- the gas-phase reaction Ni(dmap)2 + H2O → Ni(OH)(dmap) + Hdmap, dmap: 1-dimethylamino-2-propoxo: r²SCAN-D4//PBE0-D3(BJ) (remark: not checked against measurements; the saddle lies below the separated products; a ground state's spin is unsure; the products need a change of spin; the barrier from the reactants' complex may be much higher) single-step enthalpy of the transition state relative to separated reactants at 298 K 31.6 kJ/mol
- third intermediate in the aqueous cleavage of the Si-O bond of Si(OSiH3)2(OH)-OSiH3 (a cluster model of SiO2) by water (helped by F⁻), 3 further explicit waters, etchant at 1 mol/L, associative path; at this point: adduct: B3LYP-D4/C-PCM length of the Si–O bond to the leaving group 1.984 Å
- ZrO$_2$:La (monoclinic P21/c, La = 12.5% of cations, compensating V_O = 3.12% of O sites, adjacent cation planes ⊥ polar-phase b filled sequentially with La), relaxed lattice, Zr$_{28}$La$_4$O$_{62}$ simulation cell: LDA (remark: not checked against measurements) energy above the polar orthorhombic phase (Pca2_1) -2.5 meV per formula unit
- the reaction Ta((CH3)3CN)(N(CH3)2)3* → Ta((CH3)3CN)(CH3NCH2)(N(CH3)2)2* + H* on N-terminated ε-TaN(10-11): RPBE//rev-vdW-DF2 (remark: this method puts whole depositions too far uphill) ΔE$_r$ (each adsorbed species calculated separately) -0.85 eV
- decomposition of adsorbed BC to B and C adatoms on the Si-terminated (111) face of NiSi$_2$: harmonic transition-state theory on r²SCAN+rVV10//rev-vdW-DF2 (remark: the same calculation in rev-vdW-DF2 missed its lab check on barriers) log10 of the rate constant of the forward reaction in s⁻¹ at 200 °C -13.4, log10 of the rate constant of the forward reaction in s⁻¹ at 300 °C -8.8, log10 of the rate constant of the forward reaction in s⁻¹ at 400 °C -5.6
- β-Si3N4(0001) with 6.0 NH2 and 6.0 NH per nm², surface N atom (bonded to 2 H and 2 Si; donating 2 H bonds to N; 1.4 Å below the adsorbate-free surface's top heavy atom) beside intact adsorbed GeCl4, coverage 0.67 per nm²: r²SCAN+rVV10 (remark: a bond of the surface opens) internuclear distance of the nitrogen-hydrogen bond 1.05 Å, shortest N–Si bond length 1.81 Å, longest N-Si bond distance 1.82 Å, shortest donated H-bond distance d(H···N) 1.77 Å
- clean W(110), reaction HfCl4 → HfCl3* + Cl* at a full inhibitor layer of acetylacetone (enol) (bound by Hacac → C5H7O2* + ½ H2; 2.7 per nm²), 10 Pa gas pressure, 1.48 nm² cell: transition-state theory on r²SCAN+rVV10 (remark: not checked against measurements; from a constrained structure, not a true saddle; the top may be a constrained point on the way into the layer; with estimated vibrations) Arrhenius activation energy at 250 °C, relative to the adsorbed state 0.70 eV, base-10 logarithm of the Arrhenius A factor for reaction from the adsorbed precursor state in s⁻¹ at 250 °C 11.8, log10 of the forward rate constant from the adsorbed state (s⁻¹) at 250 °C 5.1, log10(k$_{rev}$/s⁻¹) at 250 °C 8.0, base-10 logarithm of the per-site forward rate in s⁻¹ at 250 °C, assuming no reverse reaction -4.5
- electron-induced dipolar dissociation of gaseous GeF$_2$I$_2$ into F⁻ and GeFI$_2$⁺: r²SCAN-D4//ωB97X-D3(BJ) (remark: not checked against measurements) minimum energy thermochemically required for the reaction at 0 K 9.72 eV
- the reaction Me-amd* → CH3NC(CH2)NCH3* + H* on Si-terminated CoSi2(111), Me-amd: N,N'-dimethylacetamidinate: harmonic transition-state theory on r²SCAN+rVV10//rev-vdW-DF2 (remark: the same calculation in rev-vdW-DF2 missed its lab check on barriers) log10 of the rate constant of the forward reaction in s⁻¹ at 200 °C 4.9, log10 of the rate constant of the forward reaction in s⁻¹ at 300 °C 6.2, log10 of the rate constant of the forward reaction in s⁻¹ at 400 °C 7.1, log₁₀(k_−1/s⁻¹), reverse step, per site with θ = 1 for each reacting adsorbate, T = 300 °C 7.3
- zinc-blende SiGe [F-43m], vacancy of Ge, an ordered alloy, charge -2, spin 1, about D2d symmetry, nucleus: Si with 3 Ge at 2.43 to 2.50 Å, with the most spin, mean of 4 alike: PBEsol on HSE06 geometries (remark: a lower, rearranged state exists; the state is in doubt; the isotropic part lacks core polarization) isotropic part of the ²⁹Si hyperfine tensor -188 MHz, anisotropic ²⁹Si hyperfine constant b (A∥ = a + 2b) -6.58 MHz
- cubic scandia, Mg$_\text{Sc}$ defect, 24d Wyckoff site with 6 oxygen neighbors, average site–O distance 2.12 Å: DD-RSH-CAM (remark: a further charge may be stable; this method missed its lab check) highest stable defect charge state 3 e, lower end of the stable charge-state range -1 e
- aqueous equilibrium [CoCl3(H2O)3]⁻ + Cl⁻ ⇌ [CoCl4]²⁻ + 3 H2O: ωB97M-V/SMD//B3LYP-D4 with no outer waters (remark: this method missed its lab check; the method's mean absolute error on like measurements is 8.1 log units) common logarithm of the equilibrium binding constant at 25 °C 9.3, standard Gibbs energy of reaction (Δ$_r$G°) at 25 °C -53.3 kJ/mol